Calculations on TaCo2Ir (No. 139) with r²SCAN yield a total magnetic moment per atom of 0.21 μB per atom.
Calculations on NaHfOBr3 (No. 65) with r²SCAN yield a total magnetic moment per atom of 0.00 μB per atom.
Calculations on CdIr2Se4 (No. 227) with r²SCAN yield a total magnetic moment per atom of 0.00 μB per atom.
Calculations on LiVO3·H2O (No. 1) with r²SCAN+rVV10 yield a total magnetic moment per atom of 0.00 μB per atom.
Calculations on AcPdTl (Pnma) with r²SCAN yield a total magnetic moment per atom of 0.00 μB per atom.
Calculations on MgCO3 (No. 155) with r²SCAN+rVV10 yield a total magnetic moment per atom of 0.00 μB per atom.
Calculations on KNaGa2Ti4O12 (No. 11) with r²SCAN+rVV10 yield a total magnetic moment per atom of 0.00 μB per atom.
Calculations on Sr4Cu2MgTe2Se2F4 (No. 115) with HSE06 yield a total magnetic moment per atom of 0.00 μB per atom.
With r²SCAN+rVV10, we obtain for BiZn2O3(OH)3 (P21/m) a total magnetic moment per atom of 0.00 μB per atom.
Calculations on Sc2Mo3Si4 (No. 62) with r²SCAN yield a total magnetic moment per atom of 0.00 μB per atom.
Calculations on Y3AsSe3 (No. 221) with r²SCAN yield a total magnetic moment per atom of 0.00 μB per atom.
Calculations on Ga16Al15Si2As31 (R3m) with HSEsol yield a total magnetic moment per atom of 0.00 μB per atom.
Calculations on Ca2MgPd13Si2 (No. 160) with r²SCAN yield a total magnetic moment per atom of 0.00 μB per atom.
With r²SCAN, we obtain for Sr2ZrGeO6 (No. 148) a total magnetic moment per atom of 0.00 μB per atom.
Calculations on YBi14MoAs8S12 (Cm) with r²SCAN+rVV10 (remark: the magnetic order is undecided) yield a total magnetic moment per atom of 0.08 μB per atom.
With r²SCAN, we obtain for SrCu2Si2 (No. 139) a total magnetic moment per atom of 0.00 μB per atom.